ScGaO3 (No. 161) was studied in SevenNet-0 (machine-learned potential), where its cell volume per atom equals 11.0 Å^3/atom. ordered In0.75Ga0.25Sb (No. 215) was studied in PBE, where its cell volume per atom equals 34.8 Å^3/atom.